thallium(III) oxide fluoride [R-3m, rhombohedral] by DFT-r2SCAN -> volume 13.3 Å³ per atom
Zn2SnSe4 [I-42m] by DFT-HSE06 -> net moment 0.00 μB per atom
Al3Ba2CaGe3 [P63/mmc, hexagonal] by DFT-r2SCAN -> net moment 0.00 μB per atom
hexagonal antiperovskite caesium auride oxide by DFT-PBE -> density 4.97 g/cm³, energy above competing phases -37 meV/atom, cohesive energy 2.42 eV/atom
ZnV2O6 [C2/m] by DFT-PBE -> energy of formation -2.13 eV per atom
Na4CrSe2Br3 [R-3m], pair: Br Se by PET-OMATPES, in a cluster expansion on structures that the potential relaxed and DFT didn't -> share of antisites at 1000 K by a learned potential's cluster expansion 0.0 %, ordering energy by a learned potential's cluster expansion 286 meV per atom
O4ReRu [C2/m, monoclinic] by DFT-r2SCAN -> calculated band gap 0.00 eV
vanadium monoantimonide [Cmcm, orthorhombic] by DFT-PBE -> net moment 0.00 μB per atom
NaCaYF6 [P312] by DFT-r2SCAN -> density 3.22 g/cm³, energy above competing phases 111 meV/atom, cohesive energy 5.38 eV/atom
In2BrCl [Amm2] by HSEsol -> net moment 0.00 μB per atom
B2Ca2Rh5 [Pbam, orthorhombic] by DFT-PBE -> calculated band gap 0.00 eV
N2O2SnZn3 [Pm, monoclinic] by TASK -> calculated excess of the least direct gap over the band gap in TASK 0.00 eV